Computed values

Calculations on a surface Si atom (bonded to H and 2 Si, and to O of the adsorbate; 1.0 Å below the adsorbate-free surface's top heavy atom) beside reacted RuO4 (split into O2Ru (on Si) and 2 × O (on Si)) on Si(100)-(2×1), with one OH and one H on each dimer, and every OH on the same side of the row (coverage 0.85 per nm²) with r2SCAN+rVV10 (remark: other products may be lower) yield a d_Si-H of 1.49 Å, a shortest Si–Si bond of 2.33 Å, a maximum Si–Si bond length of 2.39 Å and a length of the Si-O bond to the adsorbed species of 1.66 Å.
With r2SCAN+rVV10, we obtain for a Si atom (bonded to 2 H and 2 I, and to O of the surface) of intact adsorbed SiH2I2 on Ru(0001)-p(2×2)-O (θ = 1/4, hcp sites) (surface concentration Γ = 0.99 nm⁻²) (remark: at best metastable, as a reacted form is lower) a d_Si-H of 1.48 Å, a min. Si-I bond distance of 2.56 Å, a max. Si-I bond distance of 2.75 Å, a distance from adsorbate Si to the bonded surface O atom of 1.81 Å and a height z (z = 0 at the top heavy atom of the adsorbate-free surface) of 2.0 Å.
With r2SCAN+rVV10, we obtain for a surface Si atom (bonded to H, 3 Co and 3 Si, and to Si of the adsorbate; 0.1 Å below the adsorbate-free surface's top heavy atom) beside reacted SiHCl3 (split into Cl2Si (on Co and Si), H (on Si) and Cl (on Co and Si)) on uncovered (111) face of CoSi2 with a terminal silicon–cobalt–silicon trilayer (surface concentration Γ = 0.91 nm⁻²) (remark: other products may be lower) a d_Si-H of 1.61 Å, a min. Si-Co bond distance of 2.23 Å, a max. Si-Co bond distance of 2.30 Å, a shortest Si–Si bond of 2.53 Å, a maximum Si–Si bond length of 2.61 Å and a Si–Si(adsorbate) bond length of 2.46 Å.
With r2SCAN+rVV10, we obtain for a Si atom (bonded to H and 3 C) of intact adsorbed SiHMe3 on bare C54-TiSi2(001) (coverage 0.64 per nm²) (remark: the thin slab distorts; the surface is metastable, as it has a lower form; at best metastable, as a reacted form is lower) a d_Si-H of 1.51 Å, a d_Si-C of 1.86 Å and a height z (z = 0 at the top heavy atom of the adsorbate-free surface) of 3.3 Å.
With r2SCAN+rVV10, we obtain for a surface Si atom (bonded to H, 4 Ni and Si; 0.2 Å above the adsorbate-free surface's top heavy atom) beside reacted MeSH (split into CH3S (on Si) and H (on Si)) on clean (010)-oriented NiSi surface (Pnma convention, b shorter than a and c) (surface concentration Γ = 0.89 nm⁻²) (remark: the thin slab distorts; the surface is metastable, as it has a lower form; other products may be lower) a d_Si-H of 1.50 Å, a min. Si-Ni bond distance of 2.28 Å, a max. Si-Ni bond distance of 2.38 Å and a Si-Si bond distance of 2.57 Å.
Calculations on a Si atom (bonded to H, and to 3 Mo of the surface) of intact adsorbed Si2H6 on adsorbate-free Mo(110) (surface concentration Γ = 0.89 nm⁻²) with r2SCAN+rVV10 (remark: partly dissociated, with a bond stretched by over 18%; at best metastable, as a reacted form is lower) yield a d_Si-H of 1.48 Å, a shortest adsorbate–surface Si–Mo distance of 2.48 Å, a Si-Mo bond length to surface (max) of 2.56 Å and a height z (z = 0 at the top heavy atom of the adsorbate-free surface) of 1.9 Å.
Calculations on a Si atom (in C4H12N2Si; bonded to H and 2 N, and to O of the surface) of the adsorbed product of the step O-SiH(NMe2)2* + H → O-SiH(NMe2)(NMeCH2)* + H2 (earlier: SiH(NMe2)3 binds at O-H and loses NMe2 as HNMe2) on α-cristobalite SiO2(101) surface with 4.9 single silanol groups per nm² (surface concentration Γ = 0.61 nm⁻²) with r2SCAN+rVV10 (remark: the product may have lower forms) yield a d_Si-H of 1.48 Å, a min. Si-N bond distance of 1.69 Å, a max. Si-N bond distance of 1.74 Å, a distance from adsorbate Si to the bonded surface O atom of 1.64 Å and a height z (z = 0 at the top heavy atom of the adsorbate-free surface) of 1.6 Å.
With r2SCAN+rVV10, we obtain for a Si atom (bonded to 2 H and N, and to O of the surface) of intact adsorbed SiH3(NiPr2) on bare amorphous InGaZnO4 (coverage 0.86 per nm²) (remark: one small patch, and a learned potential made the glass; partly dissociated, with a bond stretched by over 18%; at best metastable, as a reacted form is lower; a bond of the surface opens) a d_Si-H of 1.48 Å, a d_Si-N of 1.95 Å, a distance from adsorbate Si to the bonded surface O atom of 1.67 Å and a height z (z = 0 at the top heavy atom of the adsorbate-free surface) of 0.5 Å.
Calculations on a Si atom (bonded to 2 H, and to O and Ir of the surface) of intact adsorbed SiH2 on Ir(111), with a quarter layer of O in fcc hollows (2×2) (coverage 0.98 per nm²) with r2SCAN+rVV10 (remark: at best metastable, as a reacted form is lower; a bond of the surface opens) yield a d_Si-H of 1.49 Å, a distance from adsorbate Si to the bonded surface O atom of 1.70 Å, a distance from adsorbate Si to the bonded surface Ir atom of 2.35 Å and a height z (z = 0 at the top heavy atom of the adsorbate-free surface) of 1.0 Å.
With r2SCAN+rVV10, we obtain for a surface Si atom (bonded to H and 2 Si, and to C of the adsorbate; 0.1 Å below the adsorbate-free surface's top heavy atom) beside reacted InMe3 (split into CH3In (on Ge) and 2 × CH3 (on Si)) on Si0.5Ge0.5(100)-2×1 with 1 ML of H (one on every dimer atom) (surface concentration Γ = 0.82 nm⁻²) (remark: one random arrangement of the alloy; other products may be lower) a d_Si-H of 1.49 Å, a shortest Si–Si bond of 2.33 Å, a maximum Si–Si bond length of 2.38 Å and a length of the Si-C bond to the adsorbed species of 1.90 Å.
Calculations on a Si atom (bonded to H and 3 C) of intact adsorbed SiHMe3 on bare Cu(111) (coverage 1.14 per nm²) with r2SCAN+rVV10 yield a d_Si-H of 1.55 Å, a d_Si-C of 1.86 Å and a height z (z = 0 at the top heavy atom of the adsorbate-free surface) of 3.1 Å.
Calculations on a Si atom (bonded to H, 2 O and C) of gaseous diethoxy(methyl)silane (SiHMe(OEt)2) (isolated molecule) with r2SCAN+rVV10 yield a d_Si-H of 1.48 Å, a d_Si-O of 1.64 Å and a d_Si-C of 1.85 Å.
With r2SCAN+rVV10, we obtain for a Si atom (bonded to H and 3 N) of intact adsorbed SiH(NMe2)3 on bare α-Al2O3(0001) (coverage 0.73 per nm²) a d_Si-H of 1.49 Å, a min. Si-N bond distance of 1.70 Å, a max. Si-N bond distance of 1.85 Å and a height z (z = 0 at the top heavy atom of the adsorbate-free surface) of 2.9 Å.
With r2SCAN+rVV10, we obtain for a Si atom (bonded to 3 H and C) of gaseous methylsilane (SiH3Me) (molecule in isolation) a d_Si-H of 1.48 Å and a d_Si-C of 1.87 Å.
With HSE06 at r2SCAN's lattice, we obtain for Si on Zr's site next to interstitial H in monoclinic ZrO2 (space group P21/c) (charge -1, C1 symmetry) a length of the defect's Si-H bond of 1.407 Å.
Calculations on the H-Si pair (H_i–Si_Ga) in CuAu-type InGaAs2 (In/Ga ordered on alternating (001) planes (real alloy mostly random), charge state 0, Cs symmetry) with PBEsol at r2SCAN's lattice yield a Si–H bond length at the defect (64-site supercell, single k-point) of 1.542 Å.
Calculations on Si on Hf's site next to interstitial H in HfO2 (space group Pca21) (charge -1, C1 symmetry) with r²SCAN yield a length of the defect's Si-H bond of 1.398 Å and a net μ_spin of 0 μ_B.
With r2SCAN+rVV10, we obtain for a surface Si atom (bonded to H and 2 C, and to O of the adsorbate; 0.3 Å above the adsorbate-free surface's top heavy atom) beside adsorbed atomic O on hydrogen-terminated 4H-SiC(0001) with a single Si–H bond on every outermost Si atom (surface concentration Γ = 1.02 nm⁻²) (remark: at best metastable, as a reacted form is lower; a bond of the surface opens) a d_Si-H of 1.48 Å, a d_Si-C of 1.84 Å and a length of the Si-O bond to the adsorbed species of 1.61 Å.
With r2SCAN+rVV10, we obtain for a Si atom (in SiH; bonded to H, and to 2 Ru of the surface) of reacted SiH2 (split into SiH (on Ru) and H (on Ru)) on clean (110) surface of RuAl (surface concentration Γ = 1.00 nm⁻²) (remark: other products may be lower) a d_Si-H of 1.50 Å, a distance from adsorbate Si to the bonded surface Ru atom of 2.27 Å and a height z (z = 0 at the top heavy atom of the adsorbate-free surface) of 1.8 Å.